DFT results

According to DFT (r2SCAN), the (010) surface of Ti$_5$B$_6$ (titanium boride) [Cmmm, no. 65] (Ti-terminated, with B and B beneath) has a γ$_{avg}$ of 2.18 J m-2 and a mean direction-averaged surface stress (tensile positive) of 3.2 N/m.
At the r²SCAN+rVV10 level, the (10-11) surface of CuGaTe2 [R3m] (ending in Te over Ga and, on the other side, ending in Cu over Te) shows a γ$_{avg}$ of 0.55 J m-2 and a mean direction-averaged surface stress (tensile positive) of 0.7 N/m.
According to DFT (r2SCAN), the (111) surface of L21 YPd$_2$In (In-terminated, with Pd beneath and, on the other side, Pd-terminated, with Y beneath) has a γ$_{avg}$ of 1.37 J m-2 and a mean direction-averaged surface stress (tensile positive) of 0.6 N/m.
At the DFT (r2SCAN) level, the (10-10) surface of Ba(BF4)3 [P63/m] (ending in F (out of 3 F) over F and, on the other side, ending in 2 F (out of 3 F) over B, 2 F, 2 F, B, 3 F and F) (remark: The work function lies outside the usual range, so it may be wrong) shows a γ$_{avg}$ of 0.11 J m-2 and a mean direction-averaged surface stress (tensile positive) of 0.1 N/m.
According to DFT (r2SCAN), the (0001) surface of intermetallic BaAg$_5$ [P6/mmm, no. 191] (BaAg$_2$-terminated, with 3 Ag beneath and, on the other side, terminated by 3 Ag, with BaAg$_2$ beneath) has a γ$_{avg}$ of 0.78 J m-2 and a mean direction-averaged surface stress (tensile positive) of 0.8 N/m.
At the DFT (r2SCAN) level, the (10-11) surface of Mg2B [R3m] (ending in Mg over Mg and Mg and, on the other side, ending in B over B) shows a γ$_{avg}$ of 1.07 J m-2 and a mean direction-averaged surface stress (tensile positive) of 1.0 N/m.
At the DFT (r2SCAN) level, the (001) surface of intermetallic RhAu$_2$Zn$_3$ [P4/mmm, no. 123] (Zn-terminated, with Rh beneath and, on the other side, Au-terminated, with Zn and Au beneath) shows a γ$_{avg}$ of 0.99 J m-2 and a mean direction-averaged surface stress (tensile positive) of 1.1 N/m.
According to DFT (r2SCAN), the (100) surface of eta-Nb$_3$Fe$_3$N [Fd$\bar{3}$m, no. 227] (terminated by 4 Nb, with Nb beneath and, on the other side, Nb-terminated, with 2 Fe beneath) has a γ$_{avg}$ of 2.90 J m-2 and a mean direction-averaged surface stress (tensile positive) of 1.4 N/m.
According to DFT (r2SCAN), the (010) surface of CaFeO$_3$ (calcium iron oxide) [Pnma, no. 62] (O-terminated, with Fe beneath and, on the other side, CaO-terminated, with O beneath) has a γ$_{avg}$ of 1.21 J m-2 and a mean direction-averaged surface stress (tensile positive) of 2.1 N/m.
According to DFT (r2SCAN), the (100) surface of D03 FeCo$_3$ (FeCo-terminated, with 2 Co beneath and, on the other side, terminated by 2 Co, with FeCo beneath) has a γ$_{avg}$ of 2.68 J m-2 and a mean direction-averaged surface stress (tensile positive) of 3.0 N/m.
According to DFT (r2SCAN), the (110) surface of ZrNi$_4$As$_2$ (zirconium nickel arsenide) [P4$_2$/mnm, no. 136] (terminated by a half-occupied layer of Ni, with Ni$_2$As beneath and, on the other side, terminated by a half-occupied layer of Ni, with Zr$_2$As$_2$ beneath) has a γ$_{avg}$ of 1.62 J m-2 and a mean direction-averaged surface stress (tensile positive) of 2.5 N/m.
At the DFT (r2SCAN) level, the (110) surface of intermetallic Sr$_5$Ag$_2$Zn [I4/mcm, no. 140] (Ag-terminated, with 2 Sr beneath and, on the other side, Sr$_4$Ag$_2$-terminated, with Ag beneath) shows a γ$_{avg}$ of 0.57 J m-2 and a mean direction-averaged surface stress (tensile positive) of 0.1 N/m.
At the r²SCAN+rVV10 level, the (2$\bar{1}$0) surface of ZnIn$_3$AsTe$_4$ [P1, no. 1] (Te-terminated, with ZnIn$_3$AsTe$_3$ beneath and, on the other side, ZnIn$_3$AsTe$_3$-terminated, with Te beneath) shows a γ$_{avg}$ of 0.52 J m-2, an energy of filled surface states above the top of the valence band of 0.24 eV and a mean direction-averaged surface stress (tensile positive) of 0.2 N/m.
According to DFT (r2SCAN), the (110) surface of intermetallic YRuGa$_3$ [Pm$\bar{3}$m, no. 221] (terminated by 2 Ga, with Y$_2$Ru$_2$ beneath and, on the other side, YRuGa$_5$-terminated, with 2 Ga beneath) has a γ$_{avg}$ of 1.45 J m-2 and a mean direction-averaged surface stress (tensile positive) of 2.1 N/m.
At the DFT (r2SCAN) level, the (001) surface of intermetallic Y$_5$Cu$_3$ [P4/mmm, no. 123] (Y-terminated, with Cu and Y beneath) shows a γ$_{avg}$ of 0.90 J m-2 and a mean direction-averaged surface stress (tensile positive) of 0.4 N/m.
According to DFT (r2SCAN), the (100) surface of intermetallic MgAg$_2$Zn [Fm$\bar{3}$m, no. 225] (terminated by 2 Ag, with MgZn beneath and, on the other side, MgZn-terminated, with 2 Ag beneath) has a γ$_{avg}$ of 1.12 J m-2 and a mean direction-averaged surface stress (tensile positive) of 1.2 N/m.
According to r²SCAN+rVV10, the (013) surface of TaRuSe4 [Pmn21] (ending in Se over Se, TaSe2 (out of Ta2Se2), Se, RuSe, Ta, Se and Ru2Se and, on the other side, ending in Se over Se, Se, Ta (out of Ta2Se2), Se, Ru, Se, TaSe and Se) has a γ$_{avg}$ of 0.34 J m-2 and a mean direction-averaged surface stress (tensile positive) of 0.3 N/m.
At the DFT (r2SCAN) level, the (11$\bar{1}$) surface of SrLa$_3$Cr$_4$O$_{12}$ (strontium lanthanum chromium oxide) [Cm, no. 8] (La$_2$O$_4$-terminated, with 2 Cr beneath and, on the other side, terminated by 2 O, with 2 Cr, 2 O and SrLa beneath) shows a γ$_{avg}$ of 1.76 J m-2 and a mean direction-averaged surface stress (tensile positive) of -0.7 N/m.
At the DFT (r2SCAN) level, the (101) surface of intermetallic MgHf$_2$Zn$_3$ [P4/mmm, no. 123] (HfZn-terminated, with HfZn beneath and, on the other side, MgZn-terminated, with HfZn beneath) shows a γ$_{avg}$ of 1.71 J m-2 and a mean direction-averaged surface stress (tensile positive) of 1.6 N/m.
According to r²SCAN+rVV10, the (001) surface of La$_6$SbP$_2$Te$_3$ [C2/m, no. 12] (Sb-terminated, with La beneath and, on the other side, La-terminated, with Te beneath) has a γ$_{avg}$ of 1.28 J m-2 and a mean direction-averaged surface stress (tensile positive) of 0.6 N/m.
At the r²SCAN+rVV10 level, the (021) surface of Ba$_2$YGaTe$_5$ (barium yttrium gallium telluride) [Cmc2$_1$, no. 36] (terminated by a half-occupied layer of Te, with Te and Ba$_2$Te beneath and, on the other side, terminated by a half-occupied layer of Te, with Te and Ba beneath) shows a γ$_{avg}$ of 0.71 J m-2 and a mean direction-averaged surface stress (tensile positive) of 0.0 N/m.
According to DFT (r2SCAN), the (001) surface of intermetallic Sr$_2$PdZn$_3$Ga$_4$ [P$\bar{4}$m2, no. 115] (Ga-terminated, with PdZn beneath and, on the other side, Sr-terminated, with Zn beneath) has a γ$_{avg}$ of 1.03 J m-2 and a mean direction-averaged surface stress (tensile positive) of 0.7 N/m.
According to DFT (r2SCAN), the (10$\bar{1}$1) surface of Rh$_6$Sn$_4$B (rhodium tin boride) [P6$_3$/mmc, no. 194] (Rh$_3$Sn$_2$-terminated, with Sn beneath and, on the other side, Rh$_2$Sn-terminated, with B beneath) has a γ$_{avg}$ of 1.56 J m-2 and a mean direction-averaged surface stress (tensile positive) of 1.4 N/m.
According to DFT (r2SCAN), the (001) surface of Ag$_2$Al$_2$SeS$_3$ [C2, no. 5] (S-terminated, with Al beneath and, on the other side, Ag-terminated, with Se beneath) has a γ$_{avg}$ of 0.47 J m-2, an energy of filled surface states above the top of the valence band of 0.14 eV and a mean direction-averaged surface stress (tensile positive) of 0.0 N/m.